{"compound": "Ti6MoPd", "space_group": "I4/mmm", "method": "DFT-r2SCAN", "ε2^inter(3 eV)": 17, "ε2^inter(5 eV)": 7.1}